DFT results

Crystal & Theory & Remark & ΔG_ads (harmonic approximation, 200 °C, 10 Pa) [eV] & ΔG_ads (harmonic approximation, 300 °C, 10 Pa) [eV] & ΔG_ads (harmonic approximation, 400 °C, 10 Pa) [eV] \\
\hline
Al(CH3)I2 adsorbed on Mo(111) & RPBE//rev-vdW-DF2 & the same calculation in rev-vdW-DF2 missed its lab check on binding energies & -1.37 & -1.08 & -0.79 \\